- Pb$_{2}$ZrTiO$_{6}$ (PZT 50/50) [Cm, monoclinic], -1.5% isotropic strain within the (010) plane: PBEsol (remark: without LO-TO splitting) highest Γ-point phonon frequency 753 cm-1
- Al$_{2}$Mg$_{6}$N [Fm-3m, cubic], fixed Mg$_{6}$In$_{2}$N cell: PBEsol lowest q = 0 optical phonon frequency ν$_{opt}$ (minus sign if imaginary) 100.4 cm-1
- V2PdSi2 [Immm]: r²SCAN+SOC ΔE$_{f}$ -0.43 eV per atom
- Al$_{2}$BaNi$_{2}$ [C2/m, monoclinic]: r2SCAN ⟨d⟩ from the Al site to its 4 NNs 2.368 angstrom
- Br$_{3}$IO$_{2}$V$_{2}$ [P1, triclinic]: TM calculated bandgap energy 0.87 eV
- BeO2 [Pa-3]: r²SCAN+D3(BJ) (remark: doubtful) hole conductivity effective mass (directional harmonic mean) 1.079 m_0
- CuKLi$_{4}$O$_{2}$Se [P4/mmm, tetragonal]: r2SCAN ΔE$_{f}$ -1.35 eV per atom
- In5N4As [Imm2]: PBEsol ΔE$_{f}$ 0.06 eV per atom